compound	case	theory	remark	transition-state energy (relative to the free gas and the empty glass) [eV]
densified SiO2 glass	reaction Si-O + H2O → Si-OH + H-O of one molecule with one Si-O bond, minimum encountered when sampling such bonds	rev-vdW-DF2 on r²SCAN+rVV10 geometries	barely checked against measurements; the glass is a bond-switching model; probably about 0.2 eV too low, to judge by coupled cluster on molecules	0.20